The Cr$_{\mathrm{Si}}$ defect in sinoite (disilicon dinitride oxide) (charge 0, spin 1, about C1 symmetry, nucleus: Cr with 1 O at 1.73 Å and 3 N at 1.82 to 1.84 Å, part of the defect and with the most spin) was studied in HSE, where its net spin on the atom (in its Voronoi cell) equals 1.902 electrons, its net s spin on the atom (in its PAW sphere) equals 0.016 electrons, its net p spin on the atom (in its PAW sphere) equals 0.010 electrons and its net d spin on the atom (in its PAW sphere) equals 1.886 electrons.

H$_{\mathrm{i}}$–Al$_{\mathrm{Hf}}$ in ordered Hf$_{0.5}$Zr$_{0.5}$O$_{2}$ in No. 7 (polar orthorhombic phase, Hf and Zr in alternate (001) planes, charge -1, spin 1/2, about C1 symmetry, nucleus: Zr with 7 O at 2.06 to 2.48 Å, with the most spin) was studied in HSE (remark: this charge is never the stable one), where its net spin on the atom (in its Voronoi cell) equals 0.508 electrons, its net s spin on the atom (in its PAW sphere) equals 0.046 electrons, its net d spin on the atom (in its PAW sphere) equals 0.373 electrons and its net f spin on the atom (in its PAW sphere) equals 0.001 electrons.